DFT results

| formula | space group | case | method | volume [Å³/atom] |
|---|---|---|---|---|
| niobium vanadium nitride (Nb3V2N5) | R-3m | at 4 GPa | DFT-PBE | 9.9 |
| calcium indium arsenide (CaInAs) | P-62m | - | DFT-PBE | 26.1 |